Calculations on YMnRuP2 (I-4m2) with HISS yield a density of states within about 0.4 eV of the Fermi level of 0.286 states/eV per atom.
Calculations on orthorhombic CaAl2PtPb (Fmm2) with PBEsol yield a density of states within about 0.4 eV of the Fermi level of 0.340 states/eV per atom and a highest zone-centre vibration of the computed cell of 363.7 cm⁻¹.
Calculations on monoclinic PdB2O4 (C2/c) (in the ZnB2O4 lattice) with PBEsol yield a density of states within about 0.4 eV of the Fermi level of 0.354 states/eV per atom.
With HLE17, we obtain for orthorhombic Sb3AlP3As (Amm2) a density of states within about 0.4 eV of the Fermi level of 0.264 states/eV per atom.
With r2SCAN, we obtain for cubic CoGe2 (Fm-3m) a density of states within about 0.4 eV of the Fermi level of 0.503 states/eV per atom and a highest zone-centre vibration of the computed cell of 244.1 cm⁻¹.
With HSE06, we obtain for rhombohedral La2PSb (R-3m) a density of states within about 0.4 eV of the Fermi level of 0.105 states/eV per atom.
With HSE06, we obtain for orthorhombic TaPd2Zn (Fmmm) a density of states within about 0.4 eV of the Fermi level of 0.639 states/eV per atom and a highest zone-centre vibration of the computed cell of 215.8 cm⁻¹.
Calculations on monoclinic Y5Si2O12 (C2/m) with BEEF-vdW yield a density of states within about 0.4 eV of the Fermi level of 0.537 states/eV per atom.
Calculations on CaMgPtGaO6 (R3) with r2SCAN+D3(BJ)-ATM yield a density of states within about 0.4 eV of the Fermi level of 0.461 states/eV per atom and an energy of mixing from Mg2PtGaO6 and Ca2PtGaO6 in the R3 structure of 46.71 meV/atom.
With rVV10, we obtain for monoclinic AsSe (C2/m) (in the AuSe lattice) a density of states within about 0.4 eV of the Fermi level of 0.584 states/eV per atom and a highest zone-centre vibration of the computed cell of 137.1 cm⁻¹.
Calculations on cubic TiC with SCAN yield a density of states within about 0.4 eV of the Fermi level of 0.136 states/eV per atom.
Calculations on trigonal TaNb5S6 (P-31m) (biaxially strained by +2% in the (0001) plane) with r2SCAN yield a density of states within about 0.4 eV of the Fermi level of 0.607 states/eV per atom and a mean in-plane stress, positive in tension of 5.628 GPa.
With PBEsol, we obtain for orthorhombic Rb2Fe3IrAs4 (C222) (remark: doubtful) a density of states within about 0.4 eV of the Fermi level of 0.693 states/eV per atom, a shear modulus (Hill average) of 28.32 GPa, a Young's modulus (Hill average) of 71.57 GPa, a highest zone-centre vibration of the computed cell of 323.1 cm⁻¹, a largest spin moment on one atom of 1.418 μB and an energy of mixing from RbIr2As2 and RbFe2As2 in the I4/mmm structure of -9.159 meV/atom.
Calculations on trigonal Sr2LaRu3O9 (P-3m1) with PBEsol yield a density of states within about 0.4 eV of the Fermi level of 0.596 states/eV per atom, a spin polarisation near the Fermi level of -17.88 %, a highest zone-centre vibration of the computed cell of 727.6 cm⁻¹ and a largest spin moment on one atom of 0.822 μB.
With LDA, we obtain for InSnBi (F-43m) (remark: doubtful) a density of states within about 0.4 eV of the Fermi level of 0.446 states/eV per atom.
Calculations on FePdNi2B2 (Fmm2) with WC (remark: not the ground state) yield a density of states within about 0.4 eV of the Fermi level of 0.772 states/eV per atom, a spin polarisation near the Fermi level of -30.31 % and a largest spin moment on one atom of 2.070 μB.
With MVS, we obtain for Co2Pt8ZnCd (I4/mmm) (at 5 GPa) a density of states within about 0.4 eV of the Fermi level of 0.631 states/eV per atom, a spin polarisation near the Fermi level of -47.02 % and a largest spin moment on one atom of 2.242 μB.
Calculations on VSSe (P3m1) (on the lattice of HfSSe) with r2SCAN+D3(BJ) yield a density of states within about 0.4 eV of the Fermi level of 0.494 states/eV per atom, a spin polarisation near the Fermi level of 53.93 % and a largest spin moment on one atom of 1.436 μB.
Calculations on orthorhombic Sc2Zr2SiGe3As4 (Fmm2) with HSE12s yield a density of states within about 0.4 eV of the Fermi level of 0.425 states/eV per atom and an energy of mixing from ScZrGe2As2 and ScZrSi2As2 in the P4mm structure of 2.934 meV/atom.
With r2SCAN, we obtain for rhombohedral Pd3Se2 (R32) a density of states within about 0.4 eV of the Fermi level of 0.377 states/eV per atom and a highest zone-centre vibration of the computed cell of 212.4 cm⁻¹.
Calculations on Nb2SbAu9 (P-3m1) with PBEsol (remark: doubtful: two programs disagree under PBEsol) yield a density of states within about 0.4 eV of the Fermi level of 0.988 states/eV per atom.
Calculations on La4SnPb3O4 (I4mm) with PBEsol (remark: doubtful) yield a density of states within about 0.4 eV of the Fermi level of 0.299 states/eV per atom.
Calculations on tetragonal Sr3Al2Se6 (I4/mmm) with PBEsol yield a density of states within about 0.4 eV of the Fermi level of 0.122 states/eV per atom, an elastic constant C11 of 64.85 GPa, an elastic constant C12 of 64.91 GPa, an elastic constant C13 of 23.92 GPa, an elastic constant C33 of 87.51 GPa and an elastic constant C44 of 10.31 GPa.
Calculations on monoclinic In6P3Sb2As (C2/m) with LDA yield a density of states within about 0.4 eV of the Fermi level of 0.453 states/eV per atom.
Calculations on tetragonal MnAgAu2S4 (I-42m) with WC yield a density of states within about 0.4 eV of the Fermi level of 0.462 states/eV per atom, a spin polarisation near the Fermi level of 48.10 % and a largest spin moment on one atom of 2.092 μB.
With r2SCAN, we obtain for orthorhombic ZrNi2Si2 (Fmmm) a density of states within about 0.4 eV of the Fermi level of 0.578 states/eV per atom.
With HSE06, we obtain for tetragonal ZrMo2N3 (P4/nmm) a density of states within about 0.4 eV of the Fermi level of 0.423 states/eV per atom.
Calculations on rhombohedral Bi4Se3 (R-3m) (in the Sb4Se3 lattice) with rVV10 yield a density of states within about 0.4 eV of the Fermi level of 0.189 states/eV per atom.
With PBEsol, we obtain for tetragonal CoNiMn2 (P4/mmm) a density of states within about 0.4 eV of the Fermi level of 0.819 states/eV per atom, a spin polarisation near the Fermi level of 32.20 %, a highest zone-centre vibration of the computed cell of 307.9 cm⁻¹, a largest spin moment on one atom of 3.171 μB and an energy of mixing from NiMn and CoMn in the Pm-3m structure of 8.022 meV/atom.
Calculations on monoclinic MoWAu10 (C2/m) with r2SCAN yield a density of states within about 0.4 eV of the Fermi level of 0.482 states/eV per atom, a spin polarisation near the Fermi level of 11.22 %, a highest zone-centre vibration of the computed cell of 166.4 cm⁻¹ and a largest spin moment on one atom of 2.600 μB.
With BEEF-vdW, we obtain for trigonal Al8N5P3 (P3m1) (in the Ga8N5P3 lattice) a density of states within about 0.4 eV of the Fermi level of 0.034 states/eV per atom.
With r2SCAN, we obtain for monoclinic Pb6S5 (C2/m) (biaxially strained by +1% in the (001) plane) a density of states within about 0.4 eV of the Fermi level of 0.148 states/eV per atom, an energy relative to the unstrained cell of 0.784 meV/atom and a mean in-plane stress, positive in tension of 0.454 GPa.